Computed values

Crystal  Symmetry  Theory  Compression modulus [GPa]
Ga₂Ta₃W₃N₉  P31m  r²SCAN  149
B7AsP6  R3  r²SCAN  165